Calculated properties

Compound & Space group & System & Theory & Remark & Result \\
\hline
amorphous HfO2 on amorphous In2O3 & - & In atom (bonded to 5 O at 2.07 to 2.18 Å; 2.6 Å from the defect's centre; 2.4 Å into the amorphous In2O3 from the interface) at an O vacancy (charge +2; at the interface) in a stack & HSE06 ΔSCF & atoms' shifts narrowly missed their lab check; one small model of the interface; includes a wider rearrangement of the stack & In 3d BE shift (reference: mean peak position inside the amorphous In₂O₃, defect absent) -0.09 eV \\
In-Ga-Zn oxide (amorphous, 3:2:1 metal atomic ratio) & - & In atom (with a share of the trapped electrons; neighbours O at 2.19, 2.20, 2.25, 2.33 and 2.50 Å; nearest metal In at 2.95 Å; 2.49 Å from the defect) at an O vacancy holding one H (charge -1; as H on metal; the missing O was bonded to 1 In, 1 Ga and 1 Zn; nearest metals In at 1.9 Å, Ga at 2.0 Å, Zn at 2.4 Å, In at 2.5 Å and Ga at 3.0 Å) & LAK ΔSCF on r2SCAN geometries & not checked against measurements; a learned potential made the glass; it may ionize in a larger cell; metals trap two of the electrons, and in HSE06 such forms are almost never as stable as charge +1; includes a lasting rearrangement of the glass; without the cell's charged background, about 0.2 eV higher per unit of positive charge & In 3d core-level binding energy shift relative to the In average in the defect-free film -0.25 eV \\
In-Ga-Zn oxide (amorphous, 2:1:3 metal atomic ratio) & - & In atom (with a share of the trapped electrons; neighbours O at 2.17, 2.25, 2.26 and 2.42 Å; nearest metal Zn at 2.65 Å; 3.68 Å from the defect) at an O vacancy holding one H (charge -1; as H on metal; the missing O was bonded to 3 In and 1 Zn; nearest metals In at 2.0 Å, In at 2.1 Å, Zn at 2.4 Å, Zn at 3.2 Å and Zn at 3.2 Å) & HSE06 ΔSCF on r2SCAN geometries & not checked against measurements; a learned potential made the glass; it may ionize in a larger cell; metals trap two of the electrons, and in HSE06 such forms are almost never as stable as charge +1; includes a lasting rearrangement of the glass; without the cell's charged background, about 0.2 eV higher per unit of positive charge & In 3d core-level binding energy shift relative to the In average in the defect-free film -0.70 eV \\
amorphous In-Ga oxide (In:Ga = 2:1) & - & In atom (neighbours O at 2.12, 2.12, 2.17, 2.18 and 2.44 Å; H at 1.93 Å; nearest metal Ga at 3.06 Å; 1.93 Å from the defect) at interstitial H (charge -1; as H on metal; nearest metals In at 1.9 Å, In at 1.9 Å, Ga at 2.3 Å, In at 3.2 Å and Ga at 3.3 Å) & r2SCAN ΔSCF & not checked against measurements; a learned potential made the glass; usually not the lowest form at this charge; without the cell's charged background, about 0.2 eV higher per unit of positive charge & In 3d core-level binding energy shift relative to the In average in the defect-free film -0.04 eV \\
In-Ga-Zn oxide (amorphous, 1:2:1 metal atomic ratio) & - & metal with a share of the trapped electrons at interstitial H (charge -1; with two electrons trapped on metals) & LAK ΔSCF on r2SCAN geometries & not checked against measurements; a learned potential made the glass; without the cell's charged background, about 0.2 eV higher per unit of positive charge; some sites may ionize in a larger cell; most sites include a lasting rearrangement of the glass; most sites are probably less stable than at charge +1 & In 3d BE shift vs. the defect-free film's In mean (average of the 9 sites with 3 O as bonded neighbors) -0.33 eV; In 3d BE shift vs. the defect-free film's In mean (average of the 13 sites with 4 O as bonded neighbors) -0.44 eV; In 3d BE shift vs. the defect-free film's In mean (average of the 4 sites with 5 O as bonded neighbors) -0.40 eV \\
In-Ga-Zn oxide (amorphous, 4:1:1 metal atomic ratio) & - & In atom (neighbours O at 2.16, 2.22, 2.27, 2.32 and 2.49 Å; H at 1.78 Å; nearest metal Zn at 3.15 Å; 1.78 Å from the defect) at two interstitial H from a split H2 (charge 0; as one H on metal and a hydroxyl; the metals nearest to either H are In at 1.8 Å, In at 2.6 Å, In at 2.6 Å, In at 2.6 Å and In at 2.7 Å) & r2SCAN ΔSCF & not checked against measurements; a learned potential made the glass & In 3d core-level binding energy shift relative to the In average in the defect-free film 0.08 eV \\
In-Ga-Zn oxide (amorphous, 5:1:3 metal atomic ratio) & - & In atom (with a share of the trapped electrons; neighbours O at 2.12, 2.18, 2.30 and 2.52 Å; nearest metal Zn at 3.11 Å; 3.77 Å from the defect) at interstitial H (charge -1; as a hydroxyl; nearest metals Zn at 2.5 Å, Zn at 2.8 Å, In at 2.8 Å, In at 2.8 Å and Zn at 2.8 Å) & r2SCAN ΔSCF & not checked against measurements; a learned potential made the glass; it may ionize in a larger cell; metals trap two of the electrons, and in HSE06 such forms are almost never as stable as charge +1; includes a lasting rearrangement of the glass; without the cell's charged background, about 0.2 eV higher per unit of positive charge & In 3d core-level binding energy shift relative to the In average in the defect-free film -0.93 eV \\
amorphous In-Ga oxide (In:Ga = 1:1) & - & In atom (neighbours O at 2.13, 2.15, 2.16, 2.17, 2.19 and 2.31 Å; nearest metal Ga at 2.95 Å; 2.83 Å from the defect) at interstitial H (charge +1; as a hydroxyl; nearest metals Ga at 2.5 Å, In at 2.6 Å, Ga at 2.6 Å, Ga at 2.7 Å and In at 2.8 Å) & r2SCAN ΔSCF & not checked against measurements; a learned potential made the glass; includes a lasting rearrangement of the glass; without the cell's charged background, about 0.2 eV higher per unit of positive charge & In 3d core-level binding energy shift relative to the In average in the defect-free film 0.32 eV \\
amorphous InGaZnO4 of low density (4.75 g/cm³) & - & metal atom (of those within 4 Å) whose 1s level changes most at an O vacancy (charge +2) & LAK ΔSCF on r2SCAN geometries & not checked against measurements; a learned potential made the glass; without the cell's charged background, about 0.2 eV higher per unit of positive charge; some sites aren't minima in HSE06; some sites include a lasting rearrangement of the glass & mean In 3d core-level binding-energy shift over 13 In sites (relative to the In mean in the defect-free film) 0.64 eV; In 3d XPS binding-energy shift from the element's average in the defect-free film (lowest of 13 sites occupied by In) 0.02 eV; highest In 3d core-level shift among 13 In sites, relative to the mean In 3d binding energy of the defect-free film 1.13 eV; In 3d BE shift vs. the defect-free film's In mean (average of the 4 sites with 5 O as bonded neighbors) 0.65 eV \\
a-InZnO (In:Zn = 1:3) & - & In atom (neighbours O at 2.07, 2.12 and 2.17 Å; H at 1.73 Å; nearest metal Zn at 3.23 Å; 1.73 Å from the defect) at an O vacancy holding one H (charge -1; as H on metal; the missing O was bonded to 3 In and 1 Zn; nearest metals Zn at 1.8 Å, In at 1.9 Å, Zn at 2.0 Å, In at 2.8 Å and In at 3.7 Å) & HSE06 ΔSCF on r2SCAN geometries & not checked against measurements; a learned potential made the glass; it may ionize in a larger cell; metals trap two of the electrons, and in HSE06 such forms are almost never as stable as charge +1; includes a lasting rearrangement of the glass; without the cell's charged background, about 0.2 eV higher per unit of positive charge & In 3d core-level binding energy shift relative to the In average in the defect-free film -0.43 eV \\
In-Ga-Zn oxide (amorphous, 10:1:1 metal atomic ratio) & - & In atom (neighbours O at 2.19, 2.23, 2.23, 2.29 and 2.42 Å; H at 1.78 Å; nearest metal Zn at 2.94 Å; 1.78 Å from the defect) at an O vacancy holding one H (charge -1; as H on metal; the missing O was bonded to 4 In; nearest metals In at 1.7 Å, In at 1.9 Å, In at 2.6 Å, In at 2.6 Å and In at 4.0 Å) & LAK ΔSCF on r2SCAN geometries & not checked against measurements; a learned potential made the glass; it may ionize in a larger cell; metals trap two of the electrons, and in HSE06 such forms are almost never as stable as charge +1; without the cell's charged background, about 0.2 eV higher per unit of positive charge & In 3d core-level binding energy shift relative to the In average in the defect-free film -0.01 eV \\
a-InGaO (In:Ga = 3:1) & - & In atom (neighbours O at 2.19, 2.21, 2.21, 2.22 and 2.23 Å; H at 1.78 Å; nearest metal In at 3.11 Å; 1.78 Å from the defect) at an O vacancy with one H 3.6 Å away (charge -1; as H on metal; the missing O was bonded to 3 In and 1 Ga; the metals nearest to the vacant site are Ga at 1.3 Å, In at 1.7 Å, In at 2.6 Å, In at 2.6 Å and In at 3.7 Å) & LAK ΔSCF on r2SCAN geometries & not checked against measurements; a learned potential made the glass; metals trap two of the electrons, and in HSE06 such forms are almost never as stable as charge +1; without the cell's charged background, about 0.2 eV higher per unit of positive charge & In 3d core-level binding energy shift relative to the In average in the defect-free film -0.04 eV \\
amorphous SiO₂ on an amorphous InGaZnO₄ substrate (structural model 2) & - & In atom (bonded to 5 O at 2.07 to 2.48 Å and 1 N at 2.12 Å; bonded to the added N; 0.3 Å into the amorphous InGaZnO4 from the interface) at an O vacancy with added N (charge +1; 1.6 Å into the amorphous SiO2 from the interface) in a stack & r2SCAN ΔSCF on HSE06 geometries & atoms' shifts narrowly missed their lab check; one small model of the interface & In 3d BE shift (reference: mean peak position inside the amorphous InGaZnO₄, defect absent) 0.44 eV \\
bixbyite indium oxide & Ia-3, no. 206 & N replacing O adjacent to Ti replacing In (N(O)–Ti(In)), charge 0, on the In site with 6 O at 2.13 to 2.23 Å, atom: In with 5 O at 2.14 to 2.24 Å and 1 N at 2.24 Å, 2.2 Å from the defect & r2SCAN ΔSCF & such values missed their lab check, which had only other elements & In 3d BE shift referenced to the same crystallographic site in the pristine host -0.23 eV; In 3d core-level binding energy shift relative to the average over In sites in the perfect crystal -0.21 eV; In 3d initial-state CLS vs. the equivalent site in defect-free bulk -0.12 eV; final-state contribution to the In 3d core-level shift relative to the same site in the perfect crystal -0.11 eV \\
In-Ga-Zn oxide (amorphous, 5:1:6 metal atomic ratio) & - & In atom (with a share of the trapped electrons; neighbours O at 2.08, 2.11 and 2.18 Å; nearest metal In at 2.96 Å; 1.5 Å from the defect) at an O vacancy (charge 0; the missing O was bonded to 3 In; nearest metals In at 1.5 Å, In at 2.2 Å, In at 2.6 Å, In at 3.5 Å and Zn at 3.5 Å) & r2SCAN ΔSCF & not checked against measurements; a learned potential made the glass; includes a lasting rearrangement of the glass & In 3d core-level binding energy shift relative to the In average in the defect-free film -0.21 eV \\
a-InZnO (In:Zn = 2:1) & - & In atom (neighbours O at 2.10, 2.12, 2.17 and 2.32 Å; H at 1.77 Å; nearest metal In at 2.98 Å; 1.77 Å from the defect) at an O vacancy with one H 2.8 Å away (charge -1; as H on metal; the missing O was bonded to 3 In; the metals nearest to the vacant site are In at 1.4 Å, Zn at 2.0 Å, Zn at 2.4 Å, In at 2.5 Å and Zn at 3.2 Å) & r2SCAN ΔSCF & not checked against measurements; a learned potential made the glass; the structure isn't a minimum in HSE06; it may ionize in a larger cell; metals trap two of the electrons, and in HSE06 such forms are almost never as stable as charge +1; without the cell's charged background, about 0.2 eV higher per unit of positive charge & In 3d core-level binding energy shift relative to the In average in the defect-free film 0.10 eV \\
a-InGaO (In:Ga = 1:5) & - & metal atom (of those within 4 Å) whose 1s level changes most at interstitial H (charge +1) & LAK ΔSCF on r2SCAN geometries & not checked against measurements; a learned potential made the glass; without the cell's charged background, about 0.2 eV higher per unit of positive charge; some sites include a lasting rearrangement of the glass & In 3d XPS binding-energy shift from the element's average in the defect-free film (lowest of 8 sites occupied by In) -0.39 eV; highest In 3d core-level shift among 8 In sites, relative to the mean In 3d binding energy of the defect-free film 0.32 eV; In 3d BE shift vs. the defect-free film's In mean (average of the 3 sites with 5 O as bonded neighbors) 0.01 eV; In 3d BE shift vs. the defect-free film's In mean (average of the 5 sites with 6 O as bonded neighbors) -0.09 eV \\
a-InZnO (In:Zn = 5:1) & - & In atom (with a share of the trapped electrons; neighbours O at 2.10, 2.13, 2.17 and 2.22 Å; nearest metal Zn at 2.98 Å; 1.97 Å from the defect) at an O vacancy (charge 0; the missing O was bonded to 3 In and 1 Zn; nearest metals In at 2.0 Å, In at 2.2 Å, In at 2.5 Å, Zn at 3.3 Å and In at 3.5 Å) & HSE06 ΔSCF on r2SCAN geometries & not checked against measurements; a learned potential made the glass; it may ionize in a larger cell & In 3d core-level binding energy shift relative to the In average in the defect-free film -0.81 eV \\